HSE06 predicts that CsNaCdS2 (I-4m2) has a calculated bandgap of 2.7 eV. DSH gives CsZnTlCl4 (I4mm) a calculated bandgap of 6.3 eV. HSE06 gives LaScSe2 (R3m) a calculated bandgap of 0.0 eV. HSE06 gives Lu2HfZrN2O4 (C2) a calculated bandgap of 3.6 eV. SCAN+rVV10 predicts that TaNb2 (Cmcm) has a calculated bandgap of 0.0 eV. LDA gives Na2HgSe2 (I4/mmm) ((001)-plane biaxial strain: +0.8%) a calculated bandgap of 0.9 eV. HSE06 gives barium silicide (P6/mmm) (uniaxial strain ∥ [11-20]: +1%) a calculated bandgap of 0.0 eV. In experiments on unstrained BaSi2 (Pnma), the band gap is 1.3 eV. LAK predicts that Hg3SSe2 (I-4m2) has a calculated bandgap of 0.0 eV. BEEF-vdW predicts that Cu2CdSnSe3Te (Cm) (-1.5% biaxial strain in (010), no Poisson relaxation) has a calculated bandgap of 0.0 eV. HSE06 gives MgIrP (P-6m2) a calculated bandgap of 0.0 eV. HISS+SOC predicts that In2AlBP4 (I-42m) has a calculated bandgap of 2.0 eV. LDA gives LiBSiS4 (I-4) a calculated bandgap of 2.8 eV. r²SCAN gives Li4BaAs2 (R-3m) a calculated bandgap of 1.0 eV. HSE06 predicts that PdIn2 (Fm-3m) has a calculated bandgap of 0.0 eV. DD-r2SCANH gives Mg5CdO6 (P-3m1) (lattice parameters set to Mg5ZnO6 values) a calculated bandgap of 6.1 eV. HSE06 predicts that Sc3N2 (P-3m1) (+1.5% biaxial strain in (0001), no Poisson relaxation) has a calculated bandgap of 0.0 eV. HSE06 predicts that monoclinic aluminium niobate has a calculated bandgap of 5.1 eV. LDA predicts that Pb2Sc2STe4 (R3m) has a calculated bandgap of 0.0 eV. HSE06+D3(BJ) predicts that MgNbVO2F8 (Cm) has a calculated bandgap of 4.8 eV. HSE06 gives Nb4AsP3 (C2) ((001)-plane biaxial strain: +0.75%) a calculated bandgap of 0.0 eV. HSE06+D3(BJ) predicts that AuGaTe2 (P1) has a calculated bandgap of 0.4 eV. M06 predicts that Be2GeSiP4 (I-4) has a calculated bandgap of 2.3 eV. HSE06 predicts that Al2BP3 (Imm2) ((001)-plane biaxial strain: +1.5%) has a calculated bandgap of 1.6 eV. HSE06 gives GaAlB2N4 (R3m) (+0.5% biaxial strain in the (0001) plane) a calculated bandgap of 4.1 eV.